Simulation summary

uncovered TiN(100) compared with amorphous SiO2 having an OH density of 4.1 nm⁻², initial uptake of tricarbonyl(trimethylenemethane)ruthenium after the inhibitor thiophene (100 Pa; a layer with a one-molecule gap in each cell wherever it stays), precursor supplied at 10 Pa / transition-state theory on optB88-vdW//r2SCAN+rVV10 (no better than guessing on published processes) (remark: r2SCAN+rVV10 missed its lab check on sticking probabilities; first steps on ideal surfaces, not a film's selectivity; one patch of a glass that a learned potential made; the limits are for a further step that takes 1 s or no time; the reference surface relaxed to a lower form; the slab has a lower form; this approach missed its lab check on selectivity) / lower limit of log10 of the uptake rate on TiN(100) over that on SiO2 at 150 °C 2.8 / lower limit of log10 of the uptake rate on TiN(100) over that on SiO2 at 250 °C -0.2 / lower limit of log10 of the uptake rate on TiN(100) over that on SiO2 at 350 °C -2.0 / upper limit of log10 of the uptake rate on TiN(100) over that on SiO2 at 150 °C 4.6 / upper limit of log10 of the uptake rate on TiN(100) over that on SiO2 at 250 °C 6.3 / upper limit of log10 of the uptake rate on TiN(100) over that on SiO2 at 350 °C 7.2